Calculated properties

Formula & System & Theory & Shortest bond of Zr (at its best place at the wall) [Å] & Bader charge of Zr (at its best place at the wall) [e] & Shortest bond of Zr (in its preferred domain) [Å] & Bader charge of Zr (in its preferred domain) [e] \\
\hline
Zr in place of Al at the 180° domain wall on (21-30) in wurtzite AlN & an IDB* with a kink every 2½ cells, whose step moves those kinks, charge +1, one defect per 82 Å² of wall & r²SCAN+rVV10 & 2.02 & 2.32 & 2.03 & 2.31 \\
Zr in place of Hf at the 180° domain wall on (010) in polar orthorhombic (Pca21) HfO2 & with the tetragonal pattern kept and the polar layers in register, at +1% biaxial strain across the polar axis, charge 0, defect at (0, 0, 0) of the non-polar parent's cell, one defect per 53 Å² of wall & r²SCAN+rVV10 & 2.04 & 2.69 & 2.04 & 2.70 \\